r2SCAN predicts that Si on C's site near the interface of nitrided SiO2 on the polar faces of 4H-SiC (0.4 Å into the 4H-SiC from interface 2, the C face, (000-1), of 4H-SiC against nitrided SiO2, at a site bonded to 1 O + 3 Si) (remark: one site in one model; one charge is only metastable; includes a wider rearrangement of the stack; not converged with the cell's size; the same calculation in HSE06 missed its lab check) has an Et − Ev (+2/+1), 4H-SiC of -0.71 eV.